DFT results

* InN(11-20) clean surface, reaction In(CH3)3(g) → In(CH3)2* + CH3* (dissociative adsorption; In(CH3)2 goes to the N atom and CH3 to the In atom) at two bonded surface atoms (bare In and bare N), 1.40 nm² surface cell: r2SCAN+rVV10 (remark: not checked against measurements) overall reaction energy, from the separated reactants to the product -2.19 eV
* clean SrO-terminated (001) surface of tetragonal SrTiO$_3$, etch step ClF3(g) → ClF2 (on 3 Sr) + F (on 2 Sr) (ClF3 breaking its Cl-F bond), 1.21 nm² surface cell: r2SCAN+rVV10 (remark: not checked against measurements) reaction energy ΔE$_r$ from the isolated reactants to the product -4.04 eV
* F-terminated m-ZrO$_2$(-111) (18.0 F nm⁻²), ligand transfer F* + AlCl(CH3)2 → Cl* + AlF(CH3)2, which hands Cl to a top Zr atom (originally bonded to 5 F and 3 O; already with 2 Cl in place of as many F), 1.33 nm² surface cell: RPBE//r2SCAN+rVV10 (remark: not checked against measurements; the ligand ends on another atom; the starting surface has a lower form; the surface is metastable, as it has a lower form) ΔE (most strongly bound state found → separated products) 0.08 eV
* reaction Cu(P(CH3)3)(acac)* → Cu(P(CH3)3)* + acac* on Al/Cu-terminated θ-CuAl2(101), acac: acetylacetonate: RPBE//rev-vdW-DF2 (remark: this method puts whole depositions too far uphill) reaction energy E$_{rxn}$, non-interacting separate adsorbates -1.22 eV
* bare Ir(111) facet, reaction Et* → CH2=CH2* + H* (ligand's decomposition on a metal; following C2H6 → Et* + H), 1.02 nm² surface cell: RPBE//r2SCAN+rVV10 (remark: not checked against measurements) Δ$_r$E 0.19 eV, best-site reaction energy to the product, among the sites sampled -0.02 eV
* reaction CNH2* → NH2* + C* on Al-terminated D023-ZrAl3(110): optB88-vdW//rev-vdW-DF2 (remark: not checked against measurements) reaction energy E$_{rxn}$, non-interacting separate adsorbates -1.29 eV
* otherwise hydrogen-covered (110) surface of silicon, reaction SnH3* + H* → SnH2* + H2(g) (elimination from an adsorbed fragment; the group's H leaves with the other site's H) at two bonded surface atoms (Si-SnH3 and Si-H), 1.25 nm² supercell: RPBE//r2SCAN+rVV10 (remark: not checked against measurements) ΔE$_r$ (to separated products, best site found) 1.06 eV
* NH$_2$/NH-terminated β-Si$_3$N$_4$(0001) (6.0 NH$_2$/nm², 6.0 NH/nm²), etch step (*N)2(*NH)Si(SH) + HCl(g) → (*N)2(*NH)SiCl + H2S(g) (HCl replacing SH), 1.50 nm² surface cell: HSE06-D3(BJ)//r2SCAN+rVV10 (remark: not checked against measurements) energy of reaction for infinitely separated reactants and products -0.29 eV, E(adsorbed products) − E(separated reactants) -0.61 eV, desorption energy E$_{des}$ of the volatile product 0.32 eV
* SiH$_2$I$_2$* → SiHI$_2$* + H* on Br-precovered, Si-terminated TaSi$_2$(10-12) (7.9 Br/nm²), surface cell area 1.53 nm²: RPBE//rev-vdW-DF2 (remark: not checked against measurements; the surface itself rearranges; an adsorbed state may be short-lived; it may split as it lands; the layer has a lower arrangement that the search missed; may include a further rebuilding of the surface) reaction energy E$_{rxn}$, non-interacting separate adsorbates 1.65 eV
* H loss from HCN* to give CN* and H* on the Si-terminated (110) facet of Mo$_3$Si already carrying 17.7 Si adatoms per nm², surface cell area 1.35 nm²: optB88-vdW//rev-vdW-DF2 (remark: not checked against measurements; the surface itself rearranges; the layer rearranges into a lower form than its reference; the search may have missed a lower arrangement of the layer) reaction energy E$_{rxn}$, non-interacting separate adsorbates 0.34 eV
* Si$_{0.5}$Ge$_{0.5}$(100)-2×1 with one F saturating the dangling bond of each dimer atom, etch step H(g) → H (on the site's neighbour Ge), with the surface's Ge-Ge parted (the first reaction of H• near the Ge-Ge back bond of (*Ge)(*Si)(*SiF)GeF), near the site: one Ge that starts bonded to Si at 2.37, Ge at 2.43, Ge at 2.45 and Ge at 2.45 Å, 1.22 nm² cell: RPBE//r2SCAN+rVV10 (remark: not checked against measurements; one random arrangement of the alloy) energy of the product state with respect to the non-interacting reactants -1.00 eV
* amorphous Ta2O5 with 4.7 OH per nm², reaction O-H* + Zr(NEtMe)4 → O-Zr(NEtMe)3* + HNEtMe (first ligand exchange), 1.27 nm² cell: rev-vdW-DF2//r2SCAN+rVV10 (remark: not checked against measurements; one patch of a glass that a learned potential made) E$_{rxn}$ (separated products vs. separated reactants) -1.53 eV, reaction energy ΔE, separated reactants → separated products, at the most favorable site found -2.16 eV, reaction energy to the adsorbed product state, referenced to the separated reactants, before desorption -2.49 eV, desorption energy of the gas-phase product 0.96 eV
* Al(CH$_3$)ClF* → Al(CH$_3$)F* + Cl* on Al/Ru-terminated RuAl(110): optB88-vdW//rev-vdW-DF2 (remark: this method puts whole depositions too far uphill) reaction energy E$_{rxn}$, non-interacting separate adsorbates 0.14 eV
* Sc$_2$O$_3$ (bixbyite), (111) surface, no adsorbates, ligand transfer O* + SF4 → O-SF3* + F*, which hands F to a top Sc atom (originally bonded to 5 O), 1.67 nm² surface cell: HSE06-D3(BJ)//r2SCAN+rVV10 (remark: not checked against measurements; the ligand ends on another atom) reaction energy ΔE$_r$ from the isolated reactants to the product -1.84 eV, ΔE (separated reactants → product, best site) -2.63 eV
* reaction Mo(CH2CHCH2)Cp(CO)2* + O* → Mo(cyclo[CCHCHCHCH])(CH2CHCH2)(CO)2* + OH* on Mo(111): RPBE//rev-vdW-DF2 (remark: this method puts whole depositions too far uphill) reaction energy E$_{rxn}$, non-interacting separate adsorbates 0.17 eV
* the reaction SiHI2* → SiI2* + H* on Mo/Si-terminated tetragonal MoSi2(110): rev-vdW-DF2 (remark: not checked against measurements) reaction energy E$_{rxn}$, non-interacting separate adsorbates 0.24 eV
* hydroxylated α-Al$_2$O$_3$(0001), with 5.1 terminal OH and 5.1 bridging OH per nm², reaction O-H* + AlCl3 → O-AlCl2* + HCl (first ligand exchange), 1.37 nm² supercell: HSE06-D3(BJ)//r2SCAN+rVV10 (remark: not checked against measurements) energy of reaction ΔE$_r$ (reactants and products both separated) -1.50 eV
* Zn$_2$SiO$_4$ in the amorphous state, reaction Si-O + HCl → Si-Cl + H-O of one molecule with one Si-O bond, at one 1.66 Å bond picked for a low transition state and for a low product, with the attacked Si bonded to 4 O, and the leaving O to 1 Si and 2 Zn at angles of 125° and 130° to the bond: PBE0-D3(BJ) on r2SCAN+rVV10 geometries (remark: the same calculation in r2SCAN+rVV10 missed its lab check on reaction energies; a learned potential made the glass; other bonds change too; the search is unsure in glasses with a metal; the molecule splits at another bond first) energy change on reaction, starting from the free gas and the gas-free glass (negative when favoured) -0.37 eV
* GeS$_2$ in the amorphous state, reaction S-S + H2 → S-H + H-S of one molecule with one S-S bond, at one 2.05 Å bond picked for a low transition state and as typical, with the attacked S bonded to 1 S and 1 Ge, and the leaving S to 1 S and 1 Ge at an angle of 100° to the bond: PBE0-D3(BJ) on r2SCAN+rVV10 geometries (remark: the same calculation in r2SCAN+rVV10 missed its lab check on reaction energies; a learned potential made the glass; includes a lasting rearrangement of the glass) energy change on reaction, starting from the free gas and the gas-free glass (negative when favoured) -0.59 eV
* dissociation of adsorbed SiH$_3$Cl into adsorbed SiH$_3$ and adsorbed Cl on Si-terminated MnP-type RhSi(011) (axes b < a < c) precovered with 12.6 Si atoms/nm², surface cell area 1.58 nm²: r2SCAN+rVV10//rev-vdW-DF2 (remark: not checked against measurements; the surface itself rearranges; the search may have missed a lower arrangement of the layer) reaction energy E$_{rxn}$, non-interacting separate adsorbates -0.88 eV
* amorphous SiO2 of low density, reaction Si-O + H2 → Si-H + H-O of one molecule with one Si-O bond, at one 1.62 Å bond picked as typical, with the attacked Si bonded to 4 O, and the leaving O to 2 Si at an angle of 129° to the bond: PBE0-D3(BJ) on r2SCAN+rVV10 geometries (remark: the same calculation in r2SCAN+rVV10 missed its lab check on reaction energies; the glass is a bond-switching model) energy change on reaction, starting from the free gas and the gas-free glass (negative when favoured) 1.53 eV
* otherwise clean GaSb(110), reaction C2H5* → H* + C2H4(g) (β-hydride elimination; the group's β H atom goes to a surface Sb atom that is three or more bonds from its site) at two bonded surface atoms (Ga-C2H5 and bare Sb), 1.58 nm² cell: HSE06-D3(BJ)//r2SCAN+rVV10 (remark: not checked against measurements; its electronic state is in doubt) E$_{rxn}$ to fully separated products 2.07 eV, best-site reaction energy, products separated 1.63 eV, reaction energy to the adsorbed products, before desorption 1.67 eV
* reaction Ta(cyclo[CCHCHCHCH])(CO)4* → Ta(CO)4* + cyclo[CCHCHCHCH]* on N-terminated ε-TaN(10-11): r2SCAN+rVV10//rev-vdW-DF2 (remark: this method puts whole depositions too far uphill; an adsorbate's ring lies on the surface, and has nearly left its metal) reaction energy E$_{rxn}$, non-interacting separate adsorbates -1.45 eV
* elementary step CCO* → C2* + O* on the Al/Cu-terminated η2-CuAl(001) surface, with cell axes ordered b < c < a: optB88-vdW//rev-vdW-DF2 (remark: not checked against measurements) reaction energy E$_{rxn}$, non-interacting separate adsorbates -0.48 eV
* decomposition of adsorbed CC(O)CHCO to adsorbed OCCHCO and adsorbed atomic carbon on the Rh(100) surface: rev-vdW-DF2 (remark: not checked against measurements) reaction energy E$_{rxn}$, non-interacting separate adsorbates -0.56 eV
* SiCl$_2$N(CH$_3$)$_2$(ads) → SiClN(CH$_3$)$_2$(ads) + Cl(ads) on NiSi(010) (Ni/Si termination, b < a < c): r2SCAN+rVV10//rev-vdW-DF2 (remark: not checked against measurements) reaction energy E$_{rxn}$, non-interacting separate adsorbates -0.96 eV
* Hf(NH)Cl$_3$* → Hf(NH)Cl$_2$* + Cl* on Hf/N-terminated HfN(100): RPBE//rev-vdW-DF2 (remark: this method puts whole depositions too far uphill) reaction energy E$_{rxn}$, non-interacting separate adsorbates 0.51 eV
* amorphous Y2Si2O7, reaction Si-O + NH3 → Si-NH2 + H-O of one molecule with one Si-O bond, lowest found in a search over such bonds: r2SCAN+rVV10 (remark: this method missed its lab check on reaction energies; a learned potential made the glass; the search is unsure in glasses with a metal) energy change on reaction, starting from the free gas and the gas-free glass (negative when favoured) -0.02 eV
* F-covered Ru(10-10) (1.1 F atoms per nm² on the terrace), etch step *RuO2 + *F → RuO2F(g) (the Ru is an adatom, and takes F from the terrace), 0.92 nm² surface cell: RPBE//r2SCAN+rVV10 (remark: not checked against measurements; its electronic state is in doubt; r2SCAN+rVV10's magnetism here may be an artefact; the open-shell product is less sure) ΔE to the separated products 4.83 eV, desorption energy of the volatile product 4.45 eV
* reaction NiCp(NO)* + H* → Ni(NO)* + CpH* on Ni(111): rev-vdW-DF2 (remark: this method puts whole depositions too far uphill; a ligand is bound by another atom than usual) reaction energy E$_{rxn}$, non-interacting separate adsorbates 0.53 eV
* ring opening of adsorbed cyclo[C(CF$_3$)CHC(CF$_3$)OSiO] to SiOC(CF$_3$)(CHC(CF$_3$)(O))* on Cu(111): RPBE//rev-vdW-DF2 (remark: not checked against measurements) reaction energy E$_{rxn}$, non-interacting separate adsorbates 1.82 eV
* GeSe in the amorphous state, reaction Ge-Ge + H2S → Ge-SH + H-Ge of one molecule with one Ge-Ge bond, search over bonds of this kind, lowest result: r2SCAN+rVV10 (remark: this method missed its lab check on reaction energies; a learned potential made the glass) energy change on reaction, starting from the free gas and the gas-free glass (negative when favoured) 0.40 eV